Simulation summary

Q: What does DFT (r2SCAN) give for TiAuZnAl in Pmmm, No. 47?
A: The C11 is 170 GPa, the C12 is 104 GPa, the C13 is 92.2 GPa, the C22 is 204 GPa, the C23 is 97.9 GPa and the C33 is 199 GPa.

Task: estimate the DFT (r2SCAN) result for Cr₂ZrS₄ in C2/m, No. 12.
Answer: C46 -0.4 GPa

Task: estimate the r2SCAN+rVV10 result for RhBi₂ in C2/m, No. 12.
Answer: C46 -9.1 GPa

Task: estimate the DFT (r2SCAN) result for Hf2Ta2C3 in C2/m.
Answer: C46 -11.9 GPa

Q: What does DFT (r2SCAN) give for CaSc₂Au₄Zn in R3̄m, No. 166?
A: The C11 is 137 GPa, the C12 is 55.4 GPa, the C13 is 40.1 GPa, the C33 is 54.5 GPa, the C44 is 3.5 GPa and the C14 is -4.9 GPa.

Q: What does DFT (r2SCAN) give for CrRu5Al4 in P4/mmm?
A: The C11 is 364 GPa, the C12 is 158 GPa, the C13 is 156 GPa, the C33 is 358 GPa, the C44 is 141 GPa and the C66 is 144 GPa.

Task: estimate the DFT (r2SCAN) result for YRhSi₂ in R3̄m, No. 166.
Answer: C11 250 GPa, C12 152 GPa, C13 67.5 GPa, C33 172 GPa, C44 63.5 GPa and C14 37.1 GPa

Task: estimate the r2SCAN+rVV10 result for Sr₂ScAlSe₅ in Cmc2₁, No. 36.
Answer: C44 22.7 GPa, C55 38.6 GPa and C66 30.8 GPa